formula	symmetry	case	method	remark	net moment [μB/atom]
Ba2LaRuO6	P-1	-	DFT-PBEsol	not the ground state	0.30
hexagonal intermetallic CoPd5	P-62m, #189	+1.5% equibiaxial strain in (10-10)	MS-B86bl	-	0.67
monoclinic chromium copper telluride CrCuTe4	P2/m, #10	+1.5% equibiaxial strain in (100)	DFT-PBEsol	-	0.43
infinite-layer LaNiO2	-	-2.4% biaxial (001) strain at constant perpendicular cell length	DFT-PBEsol	-	0.02
tetragonal intermetallic Sc3FeRh2	P4/mmm, #123	-	PBEsol+SOC	-	0.03
trigonal Sr2CoZnO2Se2	P3m1, #156	uniaxial [11-20] strain of -1.5%, laterally clamped	LDA+U	not the ground state	0.38
hexagonal PuCl3 (plutonium trichloride)	P6_3/m, #176	+4.5% biaxial (0001) strain at constant perpendicular cell length	DFT-HSE06	-	1.25
Mn3Si	Fm-3m	-2.4% uniaxial strain along [001]	DFT-HSE06	-	0.75